When one substitutional In at a first-layer Si site on Mo/Si-terminated MoSi2(110) in its tetragonal form (In shifts off the site during geometry optimization) is calculated with rev-vdW-DF2, the In height above the topmost atoms of the clean surface is 0.94 Å, the In offset from the lattice site is 0.94 Å, the In–Si nearest-neighbour distance is 2.75 Å, the In–Mo nearest-neighbour distance is 2.89 Å, the net charge on indium (Bader partitioning) is 0.16 e and the maximum host-atom displacement is 0.10 Å.